| crystal | space group | functional | theoretical band gap [eV] |
|---|---|---|---|
| RuOF | P42/m | DFT-HSE06 | 1.8 |